Computed values

Calculations on nickel in an interstitial position in corundum-type Ga2O3 (charge +2, 2 unpaired electrons, no free-carrier scattering, 1e20 defects/cm³) with HSE06 (partly with r2SCAN force constants) + T-matrix and Boltzmann transport (remark: the same calculation in r2SCAN missed its lab check on dopants that give free carriers; the defect's scattering is probably a little low; leaves out scattering by the defect's spin or reorientation) yield a ⟨τ_ph-def⁻¹⟩ at 1.5 THz (IFC perturbation only) of 5.0 ns⁻¹, a ⟨τ_ph-def⁻¹⟩ at 2 THz (IFC perturbation only) of 18 ns⁻¹, a ⟨τ_ph-def⁻¹⟩ at 3 THz (IFC perturbation only) of 130 ns⁻¹, a ⟨τ_ph-def⁻¹⟩ at 4 THz (IFC perturbation only) of 150 ns⁻¹, a ⟨τ_ph-def⁻¹⟩ at 6 THz (IFC perturbation only) of 110 ns⁻¹ and a ⟨τ_ph-def⁻¹⟩ at 8 THz (IFC perturbation only) of 190 ns⁻¹.

Calculations on substitutional nickel on the gallium site in wurtzite GaN (charge -1, 2 unpaired electrons, no free-carrier scattering, 1e20 defects/cm³) with HSE06 (partly with r2SCAN force constants) + T-matrix and Boltzmann transport (remark: the same calculation in r2SCAN missed its lab check on dopants that give free carriers; the defect's scattering is probably a little low; leaves out scattering by the defect's spin or reorientation; from a small supercell, whose images affect the defect strongly) yield a ⟨τ_ph-def⁻¹⟩ at 1 THz (IFC perturbation only) of 0.24 ns⁻¹, a ⟨τ_ph-def⁻¹⟩ at 1.5 THz (IFC perturbation only) of 1.4 ns⁻¹, a ⟨τ_ph-def⁻¹⟩ at 2 THz (IFC perturbation only) of 5.6 ns⁻¹, a ⟨τ_ph-def⁻¹⟩ at 3 THz (IFC perturbation only) of 56 ns⁻¹, a ⟨τ_ph-def⁻¹⟩ at 4 THz (IFC perturbation only) of 65 ns⁻¹ and a ⟨τ_ph-def⁻¹⟩ at 6 THz (IFC perturbation only) of 34 ns⁻¹.

With PBEsol (partly with r2SCAN force constants) + T-matrix and Boltzmann transport, we obtain for substitutional iridium on the silicon site in β-Si3N4 (charge +1, no free-carrier scattering, 1e20 defects/cm³) (remark: the same calculation in r2SCAN missed its lab check on dopants that give free carriers; the defect's scattering is probably a little low; this method makes the pure crystal's conductivity far too high) a ⟨τ_ph-def⁻¹⟩ at 2 THz (IFC perturbation only) of 1.7 ns⁻¹, a ⟨τ_ph-def⁻¹⟩ at 3 THz (IFC perturbation only) of 16 ns⁻¹, a ⟨τ_ph-def⁻¹⟩ at 4 THz (IFC perturbation only) of 39 ns⁻¹, a ⟨τ_ph-def⁻¹⟩ at 6 THz (IFC perturbation only) of 180 ns⁻¹, a ⟨τ_ph-def⁻¹⟩ at 8 THz (IFC perturbation only) of 130 ns⁻¹ and a ⟨τ_ph-def⁻¹⟩ at 12 THz (IFC perturbation only) of 110 ns⁻¹.

With PBEsol (partly with r2SCAN force constants) + T-matrix and Boltzmann transport, we obtain for substitutional oxygen on the tellurium site in cubic ZnTe (neutral, O relaxed off the site, 1e20 defects/cm³) (remark: the same calculation in r2SCAN missed its lab check) a ⟨τ_ph-def⁻¹⟩ at 0.5 THz (IFC perturbation only) of 0.68 ns⁻¹, a ⟨τ_ph-def⁻¹⟩ at 1 THz (IFC perturbation only) of 59 ns⁻¹, a ⟨τ_ph-def⁻¹⟩ at 1.5 THz (IFC perturbation only) of 43 ns⁻¹ and a ⟨τ_ph-def⁻¹⟩ at 2 THz (IFC perturbation only) of 70 ns⁻¹.

Calculations on substitutional gadolinium on the carbon site in 4H-SiC in P6_3mc (4H polytype, quasi-cubic (k) C site, charge +2, 1 unpaired electron, Gd relaxed off the site, no free-carrier scattering, 1e20 defects/cm³) with PBEsol (partly with r2SCAN force constants) + T-matrix and Boltzmann transport (remark: the same calculation in r2SCAN missed its lab check on dopants that give free carriers; the defect's scattering is probably a little low; leaves out scattering by the defect's spin or reorientation; from a small supercell, whose images affect the defect strongly; rough, as its distortion may be an artifact of one k-point) yield a ⟨τ_ph-def⁻¹⟩ at 2 THz (IFC perturbation only) of 1.3 ns⁻¹, a ⟨τ_ph-def⁻¹⟩ at 3 THz (IFC perturbation only) of 19 ns⁻¹, a ⟨τ_ph-def⁻¹⟩ at 4 THz (IFC perturbation only) of 270 ns⁻¹, a ⟨τ_ph-def⁻¹⟩ at 6 THz (IFC perturbation only) of 110 ns⁻¹, a ⟨τ_ph-def⁻¹⟩ at 8 THz (IFC perturbation only) of 220 ns⁻¹ and a ⟨τ_ph-def⁻¹⟩ at 12 THz (IFC perturbation only) of 240 ns⁻¹.

Calculations on Ir on Ge's site in diamond-cubic Ge in Fd-3m (neutral, 1 unpaired electron, 1e20 defects/cm³) with HSE06 (partly with r2SCAN force constants) + T-matrix and Boltzmann transport (remark: the same calculation in r2SCAN missed its lab check; leaves out scattering by the defect's spin or reorientation; from a small supercell, whose images affect the defect strongly) yield a ⟨τ_ph-def⁻¹⟩ at 0.5 THz (IFC perturbation only) of 0.18 ns⁻¹, a ⟨τ_ph-def⁻¹⟩ at 1 THz (IFC perturbation only) of 5.2 ns⁻¹, a ⟨τ_ph-def⁻¹⟩ at 1.5 THz (IFC perturbation only) of 130 ns⁻¹, a ⟨τ_ph-def⁻¹⟩ at 2 THz (IFC perturbation only) of 55 ns⁻¹, a ⟨τ_ph-def⁻¹⟩ at 3 THz (IFC perturbation only) of 54 ns⁻¹ and a ⟨τ_ph-def⁻¹⟩ at 4 THz (IFC perturbation only) of 15 ns⁻¹.